DFT results

We ran DFT (r2SCAN) on Be2Mn (P63/mmc) and found that its main component Vzz of the EFG tensor at Mn is -1.36 ×10²¹ V/m², its asymmetry parameter of the electric field gradient at Mn is 0.27, its modulus of the manganese nuclear quadrupole coupling e²Qq/h is 10.9 MHz and its highest nuclear quadrupole resonance frequency of manganese is 3.21 MHz.
We ran r2SCAN+rVV10 on La4Sb2N2Se (C2/m) and found that its main component Vzz of the EFG tensor at Sb is 43.7 ×10²¹ V/m², its asymmetry parameter of the electric field gradient at Sb is 0.02, its modulus of the antimony nuclear quadrupole coupling e²Qq/h is 574 MHz, its highest nuclear quadrupole resonance frequency of antimony is 172 MHz, its main component Vzz of the EFG tensor at N is -1.09 ×10²¹ V/m² and its asymmetry parameter of the electric field gradient at N is 0.37.
We ran DFT (r2SCAN) on CuSrBaGeSi2 (Fmmm) and found that its main component Vzz of the EFG tensor at Ba is -4.63 ×10²¹ V/m², its asymmetry parameter of the electric field gradient at Ba is 0.85, its modulus of the barium nuclear quadrupole coupling e²Qq/h is 26.4 MHz, its highest nuclear quadrupole resonance frequency of barium is 14.7 MHz, its main component Vzz of the EFG tensor at Sr is -1.88 ×10²¹ V/m² and its asymmetry parameter of the electric field gradient at Sr is 0.47.
When Al2MgY2 (P4/mbm) is calculated with DFT (r2SCAN), the main component Vzz of the EFG tensor at Al is -1.75 ×10²¹ V/m², the asymmetry parameter of the electric field gradient at Al is 1, the modulus of the aluminum nuclear quadrupole coupling e²Qq/h is 6.19 MHz and the highest nuclear quadrupole resonance frequency of aluminum is 1.64 MHz.
When Ru3W (Pm-3m) is calculated with DFT (r2SCAN), the main component Vzz of the EFG tensor at W is 0.00 ×10²¹ V/m², the main component Vzz of the EFG tensor at Ru is 0.74 ×10²¹ V/m², the asymmetry parameter of the electric field gradient at Ru is 0.00, the modulus of the ruthenium nuclear quadrupole coupling e²Qq/h is 8.18 MHz and the highest nuclear quadrupole resonance frequency of ruthenium is 2.45 MHz.
When NbTi3 (Amm2) is calculated with DFT (r2SCAN), the main component Vzz of the EFG tensor at Nb is 7.87 ×10²¹ V/m², the asymmetry parameter of the electric field gradient at Nb is 0.68, the modulus of the niobium nuclear quadrupole coupling e²Qq/h is 60.9 MHz and the highest nuclear quadrupole resonance frequency of niobium is 9.77 MHz.
We ran DFT (r2SCAN) on GaHf4C2 (Cmcm) and found that its main component Vzz of the EFG tensor at Ga is 3.65 ×10²¹ V/m², its asymmetry parameter of the electric field gradient at Ga is 0.02, its modulus of the gallium nuclear quadrupole coupling e²Qq/h is 15.1 MHz, its highest nuclear quadrupole resonance frequency of gallium is 7.56 MHz, its main component Vzz of the EFG tensor at C is -0.36 ×10²¹ V/m² and its asymmetry parameter of the electric field gradient at C is 0.75.
When LaPd4Al (Cmmm) is calculated with DFT (r2SCAN), the main component Vzz of the EFG tensor at La is 10.4 ×10²¹ V/m², the asymmetry parameter of the electric field gradient at La is 0.20, the modulus of the lanthanum nuclear quadrupole coupling e²Qq/h is 51.8 MHz, the highest nuclear quadrupole resonance frequency of lanthanum is 11.1 MHz, the main component Vzz of the EFG tensor at Al is 2.73 ×10²¹ V/m² and the asymmetry parameter of the electric field gradient at Al is 0.88.
When Rh4SrSi4 (P42/nmc) is calculated with DFT (r2SCAN), the main component Vzz of the EFG tensor at Sr is -2.78 ×10²¹ V/m², the asymmetry parameter of the electric field gradient at Sr is 0.00, the modulus of the strontium nuclear quadrupole coupling e²Qq/h is 20.5 MHz, the highest nuclear quadrupole resonance frequency of strontium is 3.41 MHz, the main component Vzz of the EFG tensor at Rh is -3.22 ×10²¹ V/m² and the asymmetry parameter of the electric field gradient at Rh is 0.75.
We ran DFT (r2SCAN) on GaMoVC (P-3m1) and found that its main component Vzz of the EFG tensor at V is 1.01 ×10²¹ V/m², its asymmetry parameter of the electric field gradient at V is 0.00, its modulus of the vanadium nuclear quadrupole coupling e²Qq/h is 1.27 MHz, its highest nuclear quadrupole resonance frequency of vanadium is 0.271 MHz, its main component Vzz of the EFG tensor at Mo is 2.48 ×10²¹ V/m² and its asymmetry parameter of the electric field gradient at Mo is 0.00.
When Ba2In2Sn5 (P4/mmm) is calculated with DFT (r2SCAN), the main component Vzz of the EFG tensor at In is -2.33 ×10²¹ V/m², the asymmetry parameter of the electric field gradient at In is 0.00, the modulus of the indium nuclear quadrupole coupling e²Qq/h is 43.5 MHz and the highest nuclear quadrupole resonance frequency of indium is 7.26 MHz.
When PuK2F6 (Immm) is calculated with r2SCAN+U, the main component Vzz of the EFG tensor at K is -0.77 ×10²¹ V/m², the asymmetry parameter of the electric field gradient at K is 0.24, the modulus of the potassium nuclear quadrupole coupling e²Qq/h is 1.13 MHz and the highest nuclear quadrupole resonance frequency of potassium is 0.570 MHz.
When Al5Ir6Nb (Immm) is calculated with DFT (r2SCAN), the main component Vzz of the EFG tensor at Nb is 1.68 ×10²¹ V/m², the asymmetry parameter of the electric field gradient at Nb is 0.68, the modulus of the niobium nuclear quadrupole coupling e²Qq/h is 13.0 MHz and the highest nuclear quadrupole resonance frequency of niobium is 2.08 MHz.
We ran DFT (r2SCAN) on ThWO7Te (P21/c) and found that its main component Vzz of the EFG tensor at Th is 28.2 ×10²¹ V/m², its asymmetry parameter of the electric field gradient at Th is 0.82, its modulus of the thorium nuclear quadrupole coupling e²Qq/h is 2119 MHz, its highest nuclear quadrupole resonance frequency of thorium is 577 MHz, its main component Vzz of the EFG tensor at W is 28.6 ×10²¹ V/m² and its asymmetry parameter of the electric field gradient at W is 0.08.
When NaCo2InF8 (Cmmm) is calculated with r2SCAN+U, the main component Vzz of the EFG tensor at Na is -0.90 ×10²¹ V/m², the asymmetry parameter of the electric field gradient at Na is 0.44, the modulus of the sodium nuclear quadrupole coupling e²Qq/h is 2.27 MHz, the highest nuclear quadrupole resonance frequency of sodium is 1.17 MHz, the main component Vzz of the EFG tensor at Co is -9.41 ×10²¹ V/m² and the asymmetry parameter of the electric field gradient at Co is 0.07.
We ran r2SCAN+U on MoTiMnO6 (P42nm) and found that its main component Vzz of the EFG tensor at Mn is 4.92 ×10²¹ V/m², its asymmetry parameter of the electric field gradient at Mn is 0.17, its modulus of the manganese nuclear quadrupole coupling e²Qq/h is 39.2 MHz, its highest nuclear quadrupole resonance frequency of manganese is 11.7 MHz, its main component Vzz of the EFG tensor at Ti is -4.61 ×10²¹ V/m² and its asymmetry parameter of the electric field gradient at Ti is 0.63.